First-principles data

| crystal | space group | functional | incompressibility [GPa] |
|---|---|---|---|
| LaMg9Ag3 | C2/m | r2SCAN | 51 |
| HfTiInN | P-3m1 | r2SCAN | 151 |